{"compound": "BaTeI", "space_group": "C2/m", "system": "(100) surface", "method": "rev-vdW-DF2", "surface energy per unit area [J/m^2]": 0.21}
{"compound": "orthorhombic ErSeI", "space_group": "Pmmn", "method": "rev-vdW-DF2", "E_f [eV atom⁻¹]": -1.68}
{"compound": "Cs2BaMg2(CO3)4", "space_group": "P-3m1", "method": "HSE06+D3", "computed energy band gap [eV]": 5.61}
{"compound": "diamond C(111) surface with 2/3 ML H and 1/3 ML OLi", "method": "PBEsol", "grafting reaction energy [eV per site]": 0.120}
{"compound": "arsenic-doped CdTe containing 25 mol% ZnTe, with a dopant concentration of 10^17.4 cm⁻³, grown at 420 °C and anion share 0.2", "method": "r2SCAN", "remark": "an upper limit", "log₁₀(compensating charge density/cm⁻³)": 12}
{"compound": "tetragonal ZnS2 (zinc disulfide)", "space_group": "P-421m", "method": "r2SCAN", "computed energy band gap [eV]": 1.97, "experimental value": "ZnS2 (Pa-3): band gap = 2.7 eV"}
{"compound": "artroeite (PbAl(OH)2F3)", "method": "r2SCAN+rVV10", "E_f [eV atom⁻¹]": -2.47}
{"compound": "Au(100)|MgO|NiO|MgO at −2% strain", "method": "PBE", "Φ [eV]": 3.49, "energy of ordering [meV]": 194, "separation work [J/m^2]": 0.476}